| Crystal | Symmetry | System | Theory | Remark | Result |
|---|---|---|---|---|---|
| low-density amorphous InGaZnO4 (4.75 g/cm³) | - | Zn atom (bonded to 4 O; 3.38 Å from the defect) at an O vacancy holding one H (charge +1; as H on metal; the missing O was bonded to 3 In; nearest metals In at 1.9 Å, In at 2.1 Å, In at 2.1 Å, Zn at 3.2 Å and Zn at 3.4 Å) | r2SCAN | not checked against measurements; a learned potential made the glass; without the cell's charged background, about 0.2 eV higher per unit of positive charge; with the core hole its sign may differ | initial-state contribution to the Zn 1s binding energy shift from the average over Zn atoms in the defect-free film 0.27 eV; initial-state Zn 1s core-level shift (CLS) from the same atom's binding energy in the pristine structure -0.11 eV |
| the gas-phase reaction AlH(CH3)2 → AlH(CH2) + CH4 | - | - | ωB97M-V//PBE0-D3(BJ) | this method missed its lab check on main-group barriers | activation enthalpy at 298 K (one step) 324.9 kJ mol⁻¹ |
| an SnS-type monolayer of SnSe | - | at +4% strain along the armchair axis with the other axis held, relaxed from a polar start | LDA | not checked against measurements | lattice period along the armchair axis 4.365 Å; a_zigzag 4.198 Å; thickness measured from the bottom atomic plane to the top atomic plane 2.70 Å; polar cation displacement along the armchair direction 0.232 Å; in-plane P_2D 218 pC/m; metal-ion effective charge averaged over its polar off-centering 5.4 e |
| wurtzite GaN | - | P–N complex (P_N–N_i), in its lowest form at each charge | DD-r²SCAN | not checked against measurements | relaxation volume in charge state -1 with the Fermi level at the valence band maximum 22.4 Å3; V_rel (q = -1, EF = CBM) 16.4 Å3; dΔE_f/dε for (001) in-plane biaxial strain (positive in tension), q = -1, εF = 0 at the VBM -453 meV/%; strain derivative of the defect formation energy for uniaxial stress along [100] (tensile strain positive), charge state -1, EF at the VBM, minimum over defect orientations -164 meV/%; formation energy change per unit tensile strain under [100] uniaxial stress, highest value over orientations, q = -1, EF at the valence band maximum -133 meV/% |
| rearranged OH-terminated amorphous Al2O3 after adsorption of 0.9 HF/nm² | - | reaction HF(g) → HF(surface, split or whole), 1.11 nm² cell | HSE06//r²SCAN+rVV10 | not checked against measurements; a rebuilt layer, which a real surface needn't reach; one patch of a glass that a learned potential made | cumulative average reaction energy up to this coverage, starting from zero -1.76 eV |
| bare C54-TiSi2(001) | - | reacted octafluorocyclobutane (split into F (on Ti), C4F5 (on Ti) and 2 × F (on Si and Ti)), coverage 0.64 per nm² | r²SCAN on r²SCAN+rVV10 geometries | the thin slab distorts; the surface is metastable, as it has a lower form; other products may be lower | work function after adsorption 5.04 eV |
| P42/nmc tetragonal ZrO2, Gd on 6.25% of cation sites, compensating O vacancies on 1.56% of O sites | - | clamped to the polar phase's (111) plane at -2% biaxial strain, in its own lowest orientation, one quasi-random Zr30Gd2O63 cell | r²SCAN+rVV10 | - | Born effective charge Z* of Gd (average) 4.07 e; Born effective charge Z* of Zr (average) 5.41 e; Born effective charge Z* of O (average) -2.71 e |
| Sr-doped polar orthorhombic ZrO2 (Pca2₁) with Sr on 3.12% of cation sites and charge-compensating vacancies on 1.56% of O sites | - | (111) film at -1% biaxial strain, one quasi-random Zr31SrO63 cell, uniform polarization reversal through the tetragonal structure | r²SCAN+rVV10 | this method missed its lab check; real films switch at far lower fields | intrinsic coercive field from the maximum slope of the switching path, forward 8.5 MV/cm; intrinsic coercive field from the maximum slope of the switching path, backward 4.7 MV/cm |
| Al,F-codoped polar orthorhombic HfO2 (Pca2₁) with Al on 12.5% of cation sites and F on 6.25% of anion sites | - | stress-free, one quasi-random Hf28Al4O60F4 cell | HSE06 | not checked against measurements; a more distorted form of the stress-free polar phase is lower | direction-averaged optical permittivity 4.15 |
| SrRh6As4 | P-6m2 | r2SCAN structure | LAK + Boltzmann transport with a constant mean free path | not checked against measurements | transverse orbital magnetoresistance ratio averaged over three axes for field times mean free path of 100 T nm 1.3 %; transverse orbital magnetoresistance ratio averaged over three axes for field times mean free path of 1000 T nm 40 %; orbital magnetoresistance with field parallel to current (average of three axes, B times mean free path = 100 T nm) 0.71 %; orbital magnetoresistance with field parallel to current (average of three axes, B times mean free path = 1000 T nm) 15 % |
| NiCl2(10-14) with a single extra NiCl2 formula unit | - | reaction Ni* + Cl* + Hhfac(g) → Ni(hfac)* + HCl(g) at the added Ni atom (originally bonded to 4 Cl), 1.44 nm² cell | ωB97M-V//r²SCAN+rVV10 | not checked against measurements | reaction energy of the ligand uptake step -0.76 eV |
| bare Mo(110) | - | reaction Ru(EtCp)2 → Ru(EtCp)* + EtCp* (Ru(EtCp)2 = bis(ethylcyclopentadienyl)ruthenium) at a full inhibitor layer of 3-hexyne (bound by hexyne → C6H9* + ½ H2; 3.3 per nm²), 1.54 nm² cell, gas at 10 Pa | transition-state theory on rev-vdW-DF2//r²SCAN+rVV10 | not checked against measurements; from a constrained structure, not a true saddle; the inhibitors move aside, over an unknown barrier; with estimated vibrations | log k (base 10, k in s⁻¹) for the surface reaction from the adsorbed state at 250 °C -45.7 |
| third transition state in the aqueous oxidation of the In-P bond of In(OH)2(H2O)-PH2 (a cluster model of InP) by HO2⁻ | - | 3 further explicit waters, etchant at 1 mol/L, multistep oxidation; at this point: 2 H transfers | B3LYP-D4/C-PCM | - | distance between the central In and the leaving P 2.717 Å; modulus of the imaginary frequency ωi 716 cm⁻¹ |
| gaseous CH2FCHF | - | name: 1,2-difluoroethyl radical | binary-encounter-Bethe (BEB) theory on Hartree-Fock orbitals with an ωB97M-V threshold | not checked against measurements | Maxwellian-averaged ionization rate coefficient at an electron temperature of 2 eV 7.3e-17 m³/s; Maxwellian-averaged ionization rate coefficient at an electron temperature of 3 eV 5.9e-16 m³/s; Maxwellian-averaged ionization rate coefficient at an electron temperature of 5 eV 4.4e-15 m³/s; Maxwellian-averaged ionization rate coefficient at an electron temperature of 10 eV 2.9e-14 m³/s |
| an extra Cu atom in amorphous Ta3N5 | - | charge +2, mean over cells | r2SCAN | a learned potential made the glass | Bader atomic charge of Cu at the migration starting point 0.96 e; initial-state total magnetic moment for migration 1 μB; d_min(Cu–X), X = any atom, migration initial state 2.00 Å; host strain energy at the start of the migration path 1.45 eV |
| In-Ga-Zn oxide (amorphous, 1:1:4 metal atomic ratio) | - | O atom (bonded to 1 In and 3 Zn at 1.96 to 2.10 Å), defect-free, quenched sample 3 | r²SCAN with semicore states | such values missed their lab check; a learned potential made the glass | C_Q(¹⁷O) -3.27 MHz |
| alpha-Ge | - | Rh substitutional, charge -1, no free-carrier scattering | HSE06 (partly with r²SCAN force constants) + T-matrix and Boltzmann transport | the same calculation in r2SCAN missed its lab check on dopants that give free carriers; rough, as its electronic state depends on the k-points; rough, as an atom is too loosely held to be harmonic; the force constants are rough | lattice thermal conductivity κL (300 K, 1e17 defects/cm³) 64.4 W/m·K; phonon heat conductivity for 1 × 10¹⁸ defects per cubic centimetre at room temperature 57.9 W/m·K; phonon contribution to the thermal conductivity at room temperature with 1 × 10¹⁹ defects per cm³ 43.3 W/m·K; phononic thermal conductivity at room temperature with 1 × 10²⁰ defects per cubic centimeter 20.8 W/m·K; lattice part of the thermal conductivity at room temperature with 1 × 10²¹ defects per cm³ 5.21 W/m·K |
| a parallel bilayer of MoSe2 in AbA BcB stacking | - | sites lettered from the bottom, anions in capitals, in an applied vertical field D/ε0, positive upward, atoms held fixed, steps are vacuum above minus below, without the applied field's own drop | rev-vdW-DF2 | not checked against measurements | Δφ (D/ε0 = 2 V/nm) 2220.9 mV |
| bare (-111) surface of monoclinic ZrO2 | - | surface Zr atom (bonded to 6 O, and to N of the adsorbate; 1.0 Å below the adsorbate-free surface's top heavy atom) beside intact adsorbed SiMe2(NMe2)2, coverage 0.75 per nm² | PBEsol ΔSCF on r²SCAN+rVV10 geometries | its lab check passed, but had no case like this; less sure for a transition metal in a compound | Zr 3d5/2 core-level shift with respect to the substrate line 0.13 eV |
| polar orthorhombic (Pca21) Hf0.5Zr0.5O2 with Ca on 3.12% of the cation sites and compensating vacancies on 1.56% of the O sites | - | (111) film at +1% biaxial strain, one quasi-random Zr16Hf15CaO63 cell, uniform polarization reversal through the tetragonal structure | r2SCAN | the same calculation in r2SCAN+rVV10 missed its lab check; real films switch at far lower fields | intrinsic coercive field from the maximum slope of the switching path, forward 10.9 MV/cm; intrinsic coercive field from the maximum slope of the switching path, backward 7.3 MV/cm |
| 4H-SiC | P63mc | Zn migration by the interstitial mechanism, path: the lowest for long-range travel within one plane, charge 0 | r2SCAN | a rival form or path lies close; not checked against measurements | migration volume ΔVm = ∂Em/∂P -0.1 Å3; dE_m/dε for in-plane biaxial strain, (001) plane (ε > 0 in tension) 76 meV/%; lowest (signed) strain coefficient of the migration energy among orientations, under uniaxial tension along [100] 20 meV/%; upper limit over orientations of the slope of hopping barrier versus tensile strain, uniaxial loading along [100] 52 meV/% |
| Si(001)-2x1 with a chemisorbed H layer | - | band of the Ge-H stretch of GeH bonded to two Si (one mode per cell) at the reacting site after the step H* + H* → H2(g) (with both atoms from the first of two neighbouring top atoms that aren't dimerised (SiH-H and GeH-H); each site atom also has an outer H), 2.4 nm² cell | r²SCAN+rVV10 | the product may have lower forms | ⟨d⟩ of the stretching bonds 1.542 Å; Cartesian spring constant between the bonded atoms along the internuclear axis 15.0 eV/Å² |
| hexagonal LuPtIn | P-62m | - | r2SCAN | - | cell parameter a 7.578 Å; lattice parameter c 3.758 Å |
| amorphous oxide of Ga and Zn in the atomic ratio 2:1 | - | O atom (bonded to 2 Ga and 1 Zn; 2.76 Å from the defect) (the higher in coupling of 2 such) at an O vacancy (charge 0; the missing O was bonded to 2 Ga and 2 Zn; nearest metals Ga at 1.4 Å, Ga at 1.6 Å, Zn at 2.1 Å, Zn at 2.6 Å and Ga at 3.4 Å) | LAK on r²SCAN geometries | such values missed their lab check; a learned potential made the glass | C_Q(¹⁷O) 5.96 MHz |
| α-quartz SiO2 | - | Ge–F complex (Ge_Si–F_i), charge 0, spin 1/2, about C1 symmetry | PBEsol on HSE06 geometries | HSE06, which gave the structure, may spread the hole too far | total spin-up minus spin-down population of the F atoms 0.27 electrons; total spin-up minus spin-down population of the Ge atoms -0.01 electrons; total spin-up minus spin-down population of the O atoms 0.74 electrons; total spin-up minus spin-down population of the Si atoms 0.00 electrons |
| alpha-AlF3 (01-12) slab with one surplus AlF3 formula unit on the surface | - | reaction Al* + 3 F* + H2(g) → AlHF2(g) + HF(g) at the added Al atom (originally bonded to 5 F), 1.92 nm² cell | rev-vdW-DF2//r²SCAN+rVV10 | r2SCAN+rVV10 missed its lab check on which materials etch | total reaction energy per atom removed 4.37 eV |
| cubic ZnTe | F-43m | shear displacement of 1/6[11-2] across the (111) slip plane, in the glide set, beside an intrinsic fault, as in twinning | r2SCAN | not checked against measurements | unstable stacking energy measured from the perfect lattice, with relaxation only perpendicular to the slip plane 627 mJ/m²; normalised shear displacement at the peak of the γ-line, out-of-plane relaxation only 0.5; peak restoring shear stress from the GSFE curve, normal-only relaxation 8.25 GPa; generalized stacking fault energy (GSFE) at the end of the slip path, referenced to the perfect crystal, relaxed only normal to the fault plane 23.7 mJ/m² |
| reaction of NbBr5 with Si2H6 to form Nb(SiH3)Br4 and SiH3Br in the gas phase | - | - | PW6B95-D3(BJ) on a saddle from the learned potential OrbMol-v2 | not checked against measurements; DFT didn't confirm this saddle | singlet transition-state energy without ZPE relative to the free reactants 91.8 kJ mol⁻¹ |
| two-atom system of uncharged Ar and Ga in free space | - | lowest electronic state found, spin-unrestricted | scalar-relativistic MP2 | unlike r2SCAN's | number of excess majority-spin electrons at a distance of 0.2 Å 5 |
| CHNH(a) → HCN(a) + H(a) on RhAl(110)-Al/Rh | - | - | r²SCAN+rVV10//rev-vdW-DF2 | not checked against measurements | ΔrE for separately adsorbed species 0.04 eV |
| 5-layer stack of WS2 in AbA CaC BcB CbC BaB stacking | - | sites lettered from the bottom, anions in capitals | LDA | not checked against measurements | mean on-site electrostatic potential of layer 2 with respect to that of layer 1 (layers labeled from the bottom) 90.8 mV; mean on-site electrostatic potential of layer 3 with respect to that of layer 2 (layers labeled from the bottom) 77.7 mV; mean on-site electrostatic potential of layer 4 with respect to that of layer 3 (layers labeled from the bottom) 0.0 mV; mean on-site electrostatic potential of layer 5 with respect to that of layer 4 (layers labeled from the bottom) -90.0 mV |
| reaction BH2(NCO)(g) + e⁻ → BH(NCO)⁻(g) + H(g) | - | - | CCSD(T)//ωB97X-D3(BJ) | not checked against measurements; a ground state's spin is unsure | Eth (thermochemical, 0 K) 3.65 eV |